First-principles data

trigonal InBi₄Se₇ (P-3m1, trigonal), neutral Vac_Se center (site 3 of 4), 36-atom cell by rVV10 => electronic density of states near the Fermi level (within about 0.4 eV) 0.299 states/eV per atom
rhombohedral HfGe₃Si₂N₈ (R3m, rhombohedral), neutral Vac_N center (next to 2 Ge, 1 Hf and 1 Si), 28-atom cell, from the pure elements by DFT-PBEsol => defect formation enthalpy ΔHf 2.7 eV
monoclinic Zr₃S₃Se₂Te (Cm, monoclinic), ultrathin sheet, 2 layers by HSEsol (remark: doubtful) => E_vac − E_CBM 5.0 eV
cubic ScPdCuSn (F-43m, cubic), Al_Sn center, 1 in 8 by DFT-PBEsol => ΔE_sub -0.1 eV
monoclinic Zr₆C₅O (C2/m, monoclinic), neutral Vac_C center (site 2 of 3), 36-atom cell, from the pure elements by DFT-PBEsol => defect formation enthalpy ΔHf 1.5 eV
hexagonal HfRh₆SiP₃ (P-6, hexagonal) by DFT (LDA) => electronic density of states near the Fermi level (within about 0.4 eV) 0.462 states/eV per atom
Sn2S3Se (Cm), sheet, 2 layers by HSE06@PBE (remark: doubtful) => E_vac − E_CBM 5.2 eV
SrRuAlO6 (P312) by PBEsol+DMFT => maximum long-time d-shell magnetic moment in the paramagnetic phase 0.645 Bohr magnetons, largest unscreened (instantaneous) d-shell local moment 1.767 Bohr magnetons
Nb6Mo5Al (C2/m), Ti substituting for Nb (next to 2 Al, 6 Mo and 6 Nb), 1 in 12 by vdW-DF-cx => electronic density of states near the Fermi level (within about 0.4 eV) 0.688 states/eV per atom
triclinic ZrS₂I₂ (P-1, triclinic), ultrathin sheet, 1 layer by r²SCAN+D3(BJ) => formation energy per atom -1.3 eV per atom
monoclinic Cd₃Hg₂Se₂Te₃ (Cm, monoclinic), vanadium dopant on a cadmium site (next to 4 Te), 1 in 9 by DFT (LDA) (remark: doubtful: the moment doesn't fit the electron count, so bands are partly filled on this k-mesh) => computed energy gap between occupied and unoccupied states 0.000 eV
NaLi2Rh3S6 (R-3) by RPA@r²SCAN => formation energy per atom -1.0 eV per atom
AgSn5Sb4 (I4/mmm), (100) surface, 6.0 Å film by hybrid DFT (HSE06) (remark: doubtful: it includes the strain energy of another functional's geometry) => surface energy per unit area 0.2 J m⁻²
rhombohedral ZrTi₃NbN₅ (R3m, rhombohedral), neutral Nb_Zr center, 40-atom cell by r²SCAN+SOC (remark: doubtful: the cells may differ in a second way, such as a distortion that only some of them made, so their differences needn't come from the stated change) => electronic density of states near the Fermi level (within about 0.4 eV) 0.396 states/eV per atom
Na2HgSnSe4 (I-4), (100) surface, 6.7 Å film by TM (remark: doubtful: it includes the strain energy of another functional's geometry) => surface energy per unit area 0.2 J m⁻²
hexagonal Mg₃RhAl₃Si₂ (P-62m, hexagonal) by PET-MAD-S 1.6 (machine-learned potential) => elastic constant C44 55.39 GPa, polycrystalline Poisson's ratio ν (Hill average) 0.277, longitudinal sound velocity vl (polycrystalline) 6.471 km s⁻¹, polycrystalline transverse sound velocity 3.595 km s⁻¹, Debye temperature ΘD from the average sound velocity 464.8 K